Simulation summary

| Crystal | Symmetry | System | Functional | Remark | Result |
|---|---|---|---|---|---|
| Ti₂GaP | No. 166 | - | DFT (PBEsol) | - | formation energy from the elements -0.79 eV per atom |
| Pd5Ag3 | Cmmm | +0.8% uniaxial strain along [010] | SCAN | - | density of states within about 0.2 eV of the Fermi energy 0.760 states/eV per atom |
| Y3Au2Ga | P4/mmm | +1.5% uniaxial strain along [100] | DFT (r2SCAN) | without LO-TO splitting | highest-frequency Γ mode without LO–TO splitting 170 cm^-1 |
| WIn₂AsO₈ | No. 65 | - | vdW-DF-C09 | - | density of states within about 0.4 eV of the Fermi energy 0.101 states/eV per atom |
| YGa₂Ge₂ | No. 164 | - | DFT (PBEsol) | - | volume per atom 20.6 Å³ per atom |
| Al6PAs2Sb3 | P3m1 | +0.75% biaxial strain in the (0001) plane | DFT (r2SCAN) | - | volume per atom 26.0 Å³ per atom |
| Cs₂AgTaSe₄ | No. 70 | uniaxial strain ∥ [010]: +1% | DFT (PBEsol) | - | minimum optical phonon frequency ω_min at the Γ point (imaginary modes negative) 14.39 cm^-1; ⟨ε∞⟩ 4.556; static refractive index n(0) averaged over directions 2.134 |
| AgMg₂GaO₄ | No. 121 | sheared by +2.25% between the [001] and [100] axes | DFT (r2SCAN) | - | elastic strain energy 1.079 meV/atom; shear component of the stress tensor 1.218 GPa |
| ZnRh₂In | No. 225 | - | hybrid DFT (HSE06) | - | minimum optical phonon frequency ω_min at the Γ point (imaginary modes negative) 178.0 cm^-1 |
| La₂SbTe | No. 12 | - | DFT (r2SCAN) | - | cell length a 6.530 Å; lattice parameter b 6.521 Å; c lattice constant 6.520 Å; density 6.306 g/cc; mean distance to the closest neighbouring atom 3.260 Å; average bond length from Sb to its 6 closest atoms 3.262 Å |
| ScLa₂ | No. 15 | - | MS2 | doubtful: it includes the strain energy of another functional's geometry | formation energy from the elements 0.07 eV per atom |
| Hg₂Zn₃S₃Te₂ | No. 160 | - | DFT (PBEsol) | without LO-TO splitting | highest-frequency Γ mode without LO–TO splitting 317 cm^-1 |